| formula | symmetry | case | theory | computed smallest direct gap [eV] |
|---|---|---|---|---|
| InScSe3 | P6_3/mmc, no. 194 | - | PBEsol0 | 1.488 |
| AlAs3In2 | I-4m2, no. 119 | [110] axis strained uniaxially by -3% | HSE06@PBE | 0.855 |